Calculated properties

| Compound | Symmetry | Theory | Volume per atom [Å³ per atom] |
|---|---|---|---|
| monoclinic Gd1 O1 Si1 | C2/m, #12 | MACE-MPA-0 (machine-learned potential) | 17.8 |